According to r2SCAN+rVV10, the V_Sn⁰ defect (next to 4 Ge) in SnGe₃ (space group C2/m) (32-atom supercell, Sn-rich conditions) has an E_f of 2.75 eV.

At the PBEsol level, the V_Se⁰ defect (site 1 of 3) in cadmium selenide (space group R3m) (24-atom supercell, Se-rich conditions) shows an E_f of 2.77 eV.

According to r2SCAN, a neutral Mn-on-Ru antisite in MnRu2As (space group P4/mmm) (32-atom cell, from the pure elements) (remark: doubtful) has an E_f of 0.18 eV.

According to r2SCAN, a neutral Mg-on-Sr antisite in SrMg4Zn (space group Pmma) (48-atom cell, from the pure elements) has an E_f of 1.15 eV.

According to r2SCAN+rVV10, a neutral Ge vacancy (site 1 of 6) in Ge8S3Se5 (space group P1) (32-atom cell, from the pure elements) has an E_f of 1.47 eV.

At the PET-OMat-S (machine-learned potential) level, the Yᵢ⁰ defect in Mg₂Y₃ (space group P4/mmm) (40-atom supercell, Y-rich conditions) shows an E_f of 2.53 eV.

At the HSE06 level, the V_Te⁰ defect in Zr₂BTe (space group P6₃/mmc) (pure-element reservoirs, 32-atom supercell) (remark: doubtful: it includes the strain energy of another functional's geometry) shows an E_f of 3.59 eV.

According to PET-MAD-S 1.6 (machine-learned potential), the Cᵢ⁰ defect in MgIn₅Se₈ (space group I-4m2) (pure-element reservoirs, 28-atom supercell) has an E_f of 4.25 eV.

According to HSE06, the V_Y⁰ defect in YLF (space group I4₁/a) (pure-element reservoirs, 24-atom supercell) (remark: doubtful: the cell, or its vacuum, may be too small for this result) has an E_f of 20.82 eV.

According to HSE06, a neutral Ca vacancy in Ca2Zn3Ga4Al (space group P-4m2) (40-atom cell, from the pure elements) (remark: doubtful: it includes the strain energy of another functional's geometry) has an E_f of 2.80 eV.

At the HSE06 level, the V_Si⁰ defect (next to 3 Hf, 5 Si and 2 Ti) in Hf₂Ti₂GeSi₇ (space group C2) (pure-element reservoirs, 24-atom supercell) (remark: doubtful: it includes the strain energy of another functional's geometry) shows an E_f of 2.58 eV.

At the rVV10 level, the V_Mo⁰ defect (site 3 of 3) in Mo₃SnS₆Se₂ (space group P3m1) (pure-element reservoirs, 36-atom supercell) shows an E_f of 4.90 eV.